DFT results

Within r2SCAN+rVV10, an orthorhombic HfSi2(010)/rhombohedral LaAlO3(01-12) junction, coincidence cell 3 is found to have a d_min (film–substrate) of 1.96 Å.
Within r2SCAN+rVV10, a cubic CoSi(111)/α-GaGeTe(0001) junction is found to have a d_min (film–substrate) of 2.51 Å and an interface dipole of 0.792 eV.
Within r2SCAN+rVV10, a hexagonal Zr(0001)/cubic C(111) junction is found to have a d_min (film–substrate) of 2.24 Å.
Within r2SCAN+rVV10, Pm-3m Ni3Si(100) on Fm-3m CaO(100) is found to have a d_min (film–substrate) of 2.10 Å and an interface dipole of 3.32 eV.
Within r2SCAN+rVV10, an orthorhombic ZrTe5(010)/layered LiNbO2(0001) junction is found to have a d_min (film–substrate) of 2.70 Å and an interface dipole of 2.77 eV.
an α-Tl(10-11)/anti-Ruddlesden-Popper Na4OI2(001) junction was studied in r2SCAN+rVV10, where its d_min (film–substrate) equals 3.71 Å and its interface dipole equals 0.415 eV.
Within r2SCAN+rVV10, a fcc Cu(100)/chalcopyrite AgInTe2(110) junction is found to have a d_min (film–substrate) of 2.60 Å and an interface dipole of 0.188 eV.
a tetragonal TiAl(001)/trirutile-type Bi2MgO6(100) junction, coincidence cell 3 was studied in r2SCAN+rVV10, where its d_min (film–substrate) equals 1.73 Å and its interface dipole equals -1.08 eV.
a face-centered cubic Pt(100)/half-Heusler TaRuSb(100) junction was studied in r2SCAN+rVV10, where its d_min (film–substrate) equals 2.58 Å and its interface dipole equals 1.92 eV.
Within r2SCAN+rVV10, a face-centered cubic Pt(111)/rhombohedral CaCO3(10-14) junction is found to have a d_min (film–substrate) of 2.27 Å and an interface dipole of 1.55 eV.
Within r2SCAN+rVV10, an orthorhombic NiGe(001)/cubic C(100) junction is found to have a d_min (film–substrate) of 1.91 Å and an interface dipole of -1.29 eV.
Within r2SCAN+rVV10, a face-centered cubic Au(111)/rhombohedral Bi4Te3(10-14) junction is found to have a d_min (film–substrate) of 2.71 Å and an interface dipole of 0.905 eV.
Within r2SCAN+rVV10, a tetragonal AlInAs2(112) [zincblende (110)]/cubic Y3Al5O12(110) junction is found to have a d_min (film–substrate) of 1.79 Å.
a 3C-Ag(110)/tetragonal InGaP2(100) [zincblende (110)] junction was studied in r2SCAN+rVV10, where its d_min (film–substrate) equals 2.49 Å and its interface dipole equals -0.502 eV.
a cubic NiAl(110)/orthorhombic Ag5SbS4(010) junction was studied in r2SCAN+rVV10, where its d_min (film–substrate) equals 2.25 Å and its interface dipole equals -0.825 eV.
a hexagonal CrSi2(10-10)/cubic InSb(100) junction was studied in r2SCAN+rVV10, where its d_min (film–substrate) equals 2.57 Å.
a hexagonal Mg(0001)/orthorhombic Ca2SnO4(010) junction was studied in r2SCAN+rVV10, where its d_min (film–substrate) equals 1.99 Å.
Within r2SCAN+rVV10, a hexagonal WC(11-20)/monoclinic ScTaO4(010) junction is found to have a d_min (film–substrate) of 2.04 Å and an interface dipole of 1.22 eV.
Within r2SCAN+rVV10, Fm-3m Au(110) on Fd-3m Gd2Ti2O7(110) is found to have a d_min (film–substrate) of 2.24 Å and an interface dipole of 1.09 eV.
a cubic HfN(100)/zircon-type HfSiO4(110) junction was studied in r2SCAN+rVV10, where its d_min (film–substrate) equals 2.13 Å and its interface dipole equals -1.22 eV.
an A15 Cr3Si(100)/tetragonal Ca2ZnN2(001) junction was studied in r2SCAN+rVV10, where its d_min (film–substrate) equals 1.77 Å and its interface dipole equals 2.45 eV.
a cubic LaPd3(111)/hexagonal NaO(0001) junction was studied in r2SCAN+rVV10, where its d_min (film–substrate) equals 2.17 Å and its interface dipole equals 1.54 eV.
Within r2SCAN+rVV10, an α-Ga(001)/α-CaF2(111) junction is found to have a d_min (film–substrate) of 2.20 Å and an interface dipole of 0.689 eV.
Within r2SCAN+rVV10, a tetragonal Ta3B2(110)/trigonal GaPO4(0001) junction is found to have a d_min (film–substrate) of 1.97 Å.
Within r2SCAN+rVV10, I4/m Zr5Te4(110) on Fm-3m CaO(100) is found to have a d_min (film–substrate) of 2.06 Å and an interface dipole of 2.04 eV.
a 3C-Ag(100)/thortveitite-type In2Si2O7(110) junction was studied in r2SCAN+rVV10, where its d_min (film–substrate) equals 2.34 Å and its interface dipole equals -0.744 eV.
Within r2SCAN+rVV10, a cubic Ca(100)/stannite-type Ag2ZnSnS4(001) junction is found to have a d_min (film–substrate) of 2.72 Å and an interface dipole of -1.07 eV.
Within r2SCAN+rVV10, a cubic YH2(110)/tetragonal ZnGa2Se4(100) junction is found to have a d_min (film–substrate) of 2.71 Å and an interface dipole of -2.94 eV.
an A15 Nb3Au(111)/hexagonal ZnS(0001)A [4H polytype] junction was studied in r2SCAN+rVV10, where its d_min (film–substrate) equals 2.35 Å and its interface dipole equals -0.614 eV.
Within r2SCAN+rVV10, a cubic Fe(110)/cubic CdTe(110) junction, coincidence cell 2 is found to have a d_min (film–substrate) of 2.55 Å and an interface dipole of 0.973 eV.
Within r2SCAN+rVV10, a tetragonal TaRu(101)/tetragonal SrS2(001) junction is found to have a d_min (film–substrate) of 2.36 Å and an interface dipole of -0.472 eV.
a cubic Cu3Au(111)/tetragonal TeO2(100) junction was studied in r2SCAN+rVV10, where its d_min (film–substrate) equals 2.05 Å and its interface dipole equals 0.964 eV.